Task: estimate the r²SCAN result for the (211) facet of TaVNi (Amm2) (no spin).
Answer: γ_surf 2.98 J m-2

Q: What does r²SCAN give for the (10-11) surface of AgTaO3 (R-3c) (remark: may be polar)?
A: The γ_surf is 1.38 J m-2.